Simulation summary

At the HSE06 ΔSCF on r2SCAN geometries level, a nearest-neighbor v_O–v_O pair in InGaZnO4 (P2/m, No. 10) (Ga and Zn ordered in rows, charge +2, on the O site with 1 Zn at 1.98 Å and 3 In at 2.15 to 2.17 Å, atom: In with 4 O at 2.16 to 2.30 Å, 2.0 Å from the defect) (remark: such values missed their lab check, which had only other elements) shows a core-level In 3d binding-energy shift (relative to the same site in the perfect crystal) of 0.62 eV and a core-level In 3d binding-energy shift (relative to the mean over In's sites in the perfect crystal) of 0.60 eV.